DFT results

Within PBEsol+U, HfSnO4 in P-4m2 (on the lattice of HfTiO4) is found to have a theoretical lowest direct band-gap energy E_dir of 2.120 eV.
Within GGA-PBE, the chromium hafnium aluminum nitride Cr₂HfAlN₄ in #10 is found to have a cell volume per atom of 9.6 A^3/atom.
Within GGA-PBE, the gallium aluminum arsenide GaAl₂As₃ in #156 is found to have a ρ_calc of 4.083 g/cm3, a ⟨dNN⟩ of 2.482 Å, a unit-cell parameter a of 4.048 Å, a unit-cell edge length c of 19.98 Å and a mean distance d_avg of the 4 nearest atoms from the As site of 2.485 Å.
Within HSE06@PBE, zinc-blende AlAs (ε_biax = -3% in the (001) plane) is found to have a theoretical energy gap of 1.83 eV. As measured, unstrained AlAs (F-43m) has a band gap of 2.16 eV (approximate).
Within MACE-MPA-0+D3(BJ) (machine-learned potential), the lanthanum scandium aluminum oxide LaScAl₂O₆ in #123 is found to have a cell volume per atom of 10.2 A^3/atom.
Hf2ZrNbO8 in P-4m2 (-1.2% biaxial strain in the (001) plane) was studied in LDA, where its theoretical energy gap equals 0.00 eV.
Within PET-MAD-S 1.6+D3(BJ) (machine-learned potential), the potassium aluminum fluoride KAlF₄ in #119 is found to have a ΔHf of -3.55 eV/atom.
Within GGA-PBE, the Zr-Co-Ga compound Zr₃Co₂Ga₆ in #59 is found to have a largest local spin magnetic moment μ_spin of 0.760 Bohr magnetons.
Within GFN1-xTB (tight binding), W2Se3S in Cm (-3% biaxial strain in the (100) plane) is found to have a theoretical lowest direct band-gap energy E_dir of 1.423 eV.
the scandium gallium aluminum oxide Sc₂GaAlO₆ in #146 was studied in MS2, where its theoretical lowest direct band-gap energy E_dir equals 4.907 eV.
Within MACE-MPA-0 (machine-learned potential), InGa₂As₂Sb in #156 (ε_biax = +2% in the (10-10) plane) is found to have a cell volume per atom of 28.6 A^3/atom.
Within GGA-PBEsol, the strontium lead ruthenium oxide Sr₂PbRuO₆ in #87 (remark: doubtful: it includes the strain energy of another functional's geometry) is found to have a ΔHf of -1.81 eV/atom.
Pt in Fm-3m was studied in WC, where its bulk modulus equals 282 GPa. In the lab, it shows a bulk modulus of 280 GPa (isothermal).
Within GGA-PBEsol, the ruthenium cobalt palladium silicide RuCoPd₂Si₈ in #99 (ε_biax = -3% in the (001) plane) is found to have a unit-cell parameter a of 3.732 Å, a unit-cell edge length c of 12.40 Å, a ρ_calc of 5.745 g/cm3, a ⟨dNN⟩ of 2.382 Å, a shortest Si nearest-neighbour distance of 2.264 Å and a longest Si–X distance (X = first-shell neighbor) of 3.098 Å.
hexagonal CdSe was studied in mBJ, where its electron effective mass equals 0.17 mₑ. As measured, it has an electron mass of 0.13 m_e (mean value).
the Zr-Au compound Zr₃Au₄ in #148 was studied in SevenNet-0 (machine-learned potential), where its softest optical mode frequency at q = 0 (negative if unstable) equals 12.32 cm⁻¹.
Within TPSS, the sodium platinum carbide Na₂PtC₂ in #164 (remark: doubtful) is found to have a hole effective mass mh* harmonically averaged over directions of 0.527 mₑ.
Cd₂BeS₂Se in #44 was studied in PET-MAD-S 1.6 (machine-learned potential), where its cell volume per atom equals 22.1 A^3/atom.
the Cu-Co-Pt compound Cu₂Co₃Pt in #65 was studied in GGA-PBEsol, where its cell volume per atom equals 11.7 A^3/atom.
Within GGA-PBEsol, LiBi in P4/mmm (at 2 GPa) is found to have a softest optical mode frequency at q = 0 (negative if unstable) of 211.6 cm⁻¹.
Within PBE+rVV10L, an isolated sheet of Bi₃SbSe₂Te₄ is found to have a theoretical lowest direct band-gap energy E_dir of 1.146 eV.
the scandium barium copper oxide ScBa₂Cu₃O₇ in #47 was studied in GGA-PBEsol (remark: doubtful), where its electronic density of states near the Fermi level (within about 0.4 eV) equals 0.284 states/eV per atom.
Within rev-vdW-DF2, TaNbC2 in P-6m2 (+4.5% shear strain between [11-20] and [1-100]) is found to have a theoretical energy gap of 0.00 eV.
ordered Hg₀.₅Cd₀.₅S in #186 (applied [0001]–[11-20] shear of +1.5%) was studied in Stillinger-Weber (force field), where its strain energy equals 0.516 meV atom⁻¹ and its shear stress τ equals 0.435 GPa.